First-principles data

amorphous SiO2 with 4.1 OH per nm², etch step (*O)3SiF + CF2(g) → (*O)2SiF-CF2-*O (CF2 inserting into the Si-O back bond), at a site with one Si that starts bonded to F at 1.58, O at 1.60, O at 1.61 and O at 1.63 Å, whose 1.60 Å bond breaks, 1.45 nm² cell; transition-state theory on HSE06-D3(BJ)//r2SCAN+rVV10 with a ωB97M-V cluster correction (remark: r2SCAN+rVV10 missed its lab check on barriers; one patch of a glass that a learned potential made; one site of one small amorphous model; the reference surface relaxed to a lower form; the surface is metastable, as it has a lower form); log10 reaction rate (s⁻¹ per free site, from gas, 1 Torr, 25 °C): -11.9; log10 reaction rate (s⁻¹ per free site, from gas, 1 Torr, 250 °C): -6.5; log10 reaction rate (s⁻¹ per free site, from gas, 1 Torr, 600 °C): -3.5; log10 of the rate constant in s⁻¹ for reaction from the adsorbed state at 25 °C: -2.7